Simulation summary

| compound | symmetry | system | functional | remark | result |
|---|---|---|---|---|---|
| a-In–Ga–Zn–O with cation ratio In:Ga:Zn = 2:1:1 | - | Zn atom (neighbours O at 1.93, 2.00, 2.00, 2.10 and 2.28 Å; nearest metal In at 3.02 Å), quenched sample no. 3, free of defects | r2SCAN ΔSCF | not checked against measurements; a learned potential made the glass | ΔBE(Zn 2p) relative to the Zn mean in the defect-free film -0.23 eV |
| low-density amorphous structure of InGaZnO<sub>4</sub> at 5.24 grams per cubic centimetre | - | Zn atom (with a share of the trapped electrons; neighbours O at 1.89 and 1.95 Å; nearest metal Zn at 2.56 Å; 1.77 Å from the defect) at an O vacancy holding one H (charge -1; as H on metal; the missing O was bonded to 1 In and 2 Zn; nearest metals In at 1.7 Å, Zn at 1.8 Å, Zn at 1.9 Å, Zn at 2.5 Å and Zn at 3.2 Å) | HSE06 ΔSCF on r2SCAN geometries | not checked against measurements; a learned potential made the glass; metals trap two of the electrons, and in HSE06 such forms are almost never as stable as charge +1; without the cell's charged background, about 0.2 eV higher per unit of positive charge | ΔBE(Zn 2p) relative to the Zn mean in the defect-free film 0.11 eV |
| a-In–Ga–Zn–O with cation ratio In:Ga:Zn = 1:1:2 | - | Zn atom (neighbours O at 1.87, 1.91 and 1.99 Å; H at 1.74 Å; nearest metal Ga at 2.98 Å; 1.74 Å from the defect) at an O vacancy holding two H (charge +2; as one H on metal and a hydroxyl; the missing O was bonded to 2 In and 2 Zn; nearest metals Zn at 1.8 Å, In at 2.1 Å, In at 2.4 Å, Zn at 3.0 Å and Ga at 3.4 Å) | r2SCAN ΔSCF | not checked against measurements; a learned potential made the glass; without the cell's charged background, about 0.2 eV higher per unit of positive charge | ΔBE(Zn 2p) relative to the Zn mean in the defect-free film 0.01 eV |
| amorphous InZnO_x (In/Zn = 1/5) | - | Zn atom (with a share of the trapped electrons; neighbours O at 1.90 and 2.08 Å; nearest metal Zn at 2.73 Å; 2.59 Å from the defect) at an O vacancy holding one H (charge -1; as H on metal; the missing O was bonded to 4 Zn; nearest metals Zn at 1.8 Å, Zn at 1.9 Å, Zn at 2.4 Å, Zn at 2.6 Å and Zn at 3.2 Å) | HSE06 ΔSCF on r2SCAN geometries | not checked against measurements; a learned potential made the glass; it may ionize in a larger cell; metals trap two of the electrons, and in HSE06 such forms are almost never as stable as charge +1; without the cell's charged background, about 0.2 eV higher per unit of positive charge | ΔBE(Zn 2p) relative to the Zn mean in the defect-free film -0.29 eV |
| a-In–Ga–Zn–O with cation ratio In:Ga:Zn = 1:3:2 | - | Zn atom (neighbours O at 1.92, 1.95, 1.98 and 2.02 Å; nearest metal Zn at 2.88 Å), quenched sample no. 3, free of defects | HSE06 ΔSCF on r2SCAN geometries | not checked against measurements; a learned potential made the glass | ΔBE(Zn 2p) relative to the Zn mean in the defect-free film -0.03 eV |
| amorphous InZnO_x (In/Zn = 1/3) | - | Zn atom (with a share of the trapped electrons; neighbours O at 2.00, 2.03 and 2.10 Å; nearest metal Zn at 2.52 Å; 2.41 Å from the defect) at interstitial H (charge -1; as a hydroxyl; nearest metals Zn at 2.2 Å, Zn at 2.4 Å, Zn at 2.4 Å, Zn at 2.4 Å and Zn at 2.4 Å) | HSE06 ΔSCF on r2SCAN geometries | not checked against measurements; a learned potential made the glass; it may ionize in a larger cell; metals trap two of the electrons, and in HSE06 such forms are almost never as stable as charge +1; without the cell's charged background, about 0.2 eV higher per unit of positive charge | ΔBE(Zn 2p) relative to the Zn mean in the defect-free film -0.28 eV |
| amorphous GaZnO_x (Ga/Zn = 1/5) | - | Zn atom (neighbours O at 1.83, 1.92 and 2.06 Å; nearest metal Zn at 2.81 Å), quenched sample no. 1, free of defects | HSE06 ΔSCF on r2SCAN geometries | not checked against measurements; a learned potential made the glass | ΔBE(Zn 2p) relative to the Zn mean in the defect-free film 0.89 eV |
| wurtzite zinc oxide | P6<sub>3</sub>mc | vacant O site (Va<sub>O</sub>), charge +2, atom: Zn with 3 O at 1.89 to 1.90 Å, 2.4 Å from the defect | PBEsol ΔSCF on r2SCAN geometries | such values missed their lab check, which had only other elements | Zn 2p core-level shift relative to the perfect crystal 1.60 eV |
| amorphous In-Ga-Zn oxide (In:Ga:Zn = 3:1:1) | - | Zn atom (neighbours O at 1.98, 2.00, 2.02, 2.08 and 2.11 Å; nearest metal Ga at 2.79 Å), defect-free, quenched sample 2 | HSE06 ΔSCF on r2SCAN geometries | not checked against measurements; a learned potential made the glass | ΔBE(Zn 2p) relative to the Zn mean in the defect-free film -0.19 eV |